Simulation summary

- amorphous In-Ga-Zn-O (In:Ga:Zn = 1:1:2), Zn atom (bonded to 4 O at 1.93 to 2.01 Å), pristine, quenched model 6: HSE06 on r²SCAN geometries (remark: such values missed their lab check; a learned potential made the glass) zinc-67 quadrupolar coupling C_Q 23.4 MHz
- clean (100) surface of TiN, reaction [C2F3O2]* + Ru(tmm)(CO)3 → [C2F3O2]Ru(tmm)(CO)2* + CO (Ru(tmm)(CO)3 = tricarbonyl(trimethylenemethane)ruthenium) at a full inhibitor layer of CF3COOH (bound by CF3COOH → C2O2F3* + ½ H2; 5.6 per nm²), 1.78 nm² periodic slab model: rev-vdW-DF2//r²SCAN+rVV10 (remark: not checked against measurements; from a constrained structure, not a true saddle; its electronic state is in doubt) activation barrier from the adsorbed state 8.20 eV
- SOCl2 on an isolated monolayer of MoS2, molecularly adsorbed at 0.72 per nm²: r²SCAN+rVV10 shortest intermolecular-type (nonbonded) S···S distance, adsorbed species to surface 3.35 Å, largest change in S–Cl bond distance upon adsorption 0.009 Å, largest change in S–O bond distance upon adsorption 0.000 Å
- reaction HCl + SiF(NHSiH3)3 → SiFCl(NHSiH3)2 + SiH3(NH2) in aqueous solution, purely implicit solvation in pure water, undissociated molecules at 1 M: ωB97M-V/C-PCM//B3LYP-D4 (remark: checked against only a few measurements) ΔrG(25 °C) -20.5 kJ/mol